Simulation summary

Q: What does DFT-HSE06 give for MgCN2 [P63/mmc]?
A: The low-frequency dielectric constant is 8.

Q: What does derived from perturbation theory for the dielectric response (r²SCAN) give for PdRb$_2$Te$_2$ [Immm]?
A: The refractive index for light polarised along the slowest principal axis is 3.21 and the mean Born effective charge Z* of palladium is 0.35 e.

As measured, TlAsTe2 (amorphous) has an optical gap of 0.62 eV (300 K).
Task: estimate the DFT-HSE06 result for TlAsTe2 [R-3m].
Answer: computed band gap E$_g$ 0.5 eV

Q: What does DFT-r2SCAN give for TaCeN$_3$ [P4mm]?
A: The mean atomic volume is 14 A^3/atom.